{"formula": "V6W3Ru", "sg": "#11", "xc": "r2SCAN meta-GGA", "computed Eg [eV]": 0.00}
{"formula": "CaCrP2O7", "sg": "#2", "xc": "HSE06 hybrid DFT", "computed Eg [eV]": 4.67}